DFT results

| crystal | symmetry | system | functional | remark | surface formation energy [J/m^2] | experiment |
|---|---|---|---|---|---|---|
| CdPbO3 (0001) | R-3 | 10.0 Å thick | LDA | doubtful: it includes the strain energy of another functional's geometry | 0.71 | - |
| disilicon carbide (100) | I-4m2 | 6.5 Å thick | GGA-PBEsol | - | 1.57 | - |
| MoCu (110) | P4/mmm | 3.6 Å thick | PET-OMAD-S (machine-learned potential) | - | 2.13 | - |
| LaAu2ZnAl2 (11-20) | P-3m1 | 4.4 Å thick | WC | doubtful: it includes the strain energy of another functional's geometry | 1.30 | - |
| ordered Ba0.5Sr0.5Te (110) | P4/mmm | 13.6 Å thick | MACE-MPA-0 (machine-learned potential) | - | 0.25 | - |
| alpha-VIr (100) | Cmmm | 5.8 Å thick | r²SCAN | - | 3.29 | - |
| PdAuAl4 (101) | P4/mmm | 13.7 Å thick | r²SCAN | - | 1.25 | - |
| Ti2NiAs (010) | P21/m | 5.4 Å thick | MACE-MPA-0 (machine-learned potential) | - | 1.69 | - |
| Au4Cu (110) | I4/mmm | 8.1 Å thick | EAM (force field) | - | 1.32 | Cu0.2Au0.8 (alloy): mean surface energy 1.14 J/m² (1123 K) |
| scandium monoxide (11-20) | R-3m | 9.8 Å thick | HSE | doubtful: it includes the strain energy of another functional's geometry | 1.14 | - |
| Hf3Zr2N4 (110) | C2/m | 12.1 Å thick | HSE | doubtful: it includes the strain energy of another functional's geometry | 2.63 | - |
| LuScO2 (11-20) | R-3m | 5.2 Å thick | LDA | doubtful: it includes the strain energy of another functional's geometry | 1.39 | - |
| Ti4CoSn (101) | P4/mcc | 4.0 Å thick | HSE | doubtful: it includes the strain energy of another functional's geometry | 1.60 | - |
| AgCu5 (010) | Cmmm | 16.4 Å thick | r²SCAN | - | 1.85 | - |
| ordered Na0.5Li0.5BeAs (11-20) | P-3m1 | 3.8 Å thick | GGA-PBEsol | - | 0.57 | - |
| Ir2CoPt | P4mm | (110) surface, 7.6 Å film | r²SCAN | doubtful: it includes the strain energy of another functional's geometry | 2.69 | - |
| HfAuZn4 (11-20) | P6/mmm | 8.6 Å thick | GGA-PBEsol | - | 1.42 | - |
| LaYGa2Al2 (11-20) | P-3m1 | 4.3 Å thick | HSE | doubtful: it includes the strain energy of another functional's geometry | 1.26 | - |
| Ag2HgGeS3Te (010) | Cm | 8.0 Å thick | r²SCAN | - | 0.25 | - |
| NbMo8 (110) | I4/mmm | 6.7 Å thick | GGA-PBEsol | - | 3.24 | - |
| MnNi2 (001) | I41/amd | 21.5 Å thick | MEAM (force field) | - | 1.79 | - |
| RbKNaSb (110) | F-43m | 8.6 Å thick | GGA-PBEsol | - | 0.29 | - |
| TaVSi | P4/nmm | (100) surface, 8.8 Å film | r²SCAN | - | 2.95 | - |
| cesium tribromide (001) | Pnma | 14.3 Å thick | HISS | doubtful: it includes the strain energy of another functional's geometry | 0.06 | - |